| Formula | Symmetry | System | Functional | Total-energy difference E − E(ordered P-3c1) [meV/atom] |
|---|---|---|---|---|
| Mg4Nb2O9 | P321 | ordered P321 structure with 8% unlike-atom pairs | DFT-PBEsol | 126.7 |